compound & system & functional & remark & Ga 2p3/2 core-electron binding energy (CEBE) from the adsorbate-free substrate's vacuum level on a scale anchored to one measured line [eV] \\
\hline
bare a-InGaZnO4 & surface Ga atom (bonded to 3 O, and to Cl of the adsorbate; 1.9 Å below the adsorbate-free surface's top heavy atom) beside reacted BCl3 (split into BCl2 (on O and Zn) and Cl (on Ga)), adsorbed at an areal density of 0.86/nm² & r²SCAN ΔSCF on r²SCAN+rVV10 geometries & its lab check passed, but had no case like this; one small patch, and a learned potential made the glass; its calibration, in a metal, may not carry over; other products may be lower & 1123.33 \\